At the r2SCAN+rVV10 level, Be-substituted wurtzite GaN, 18.8% on cation sites, with 6.25% of N sites vacant to compensate (cell and ions relaxed to zero stress, one Ga₃₉Be₉N₄₅ SQS cell, single ferroelectric domain) (remark: not checked against measurements) shows an e33 of 0.76 C/m², an e31 of -0.45 C/m², an e15 of -0.26 C/m² and an effective thin-film piezoelectric coefficient e31,f of -0.65 C/m².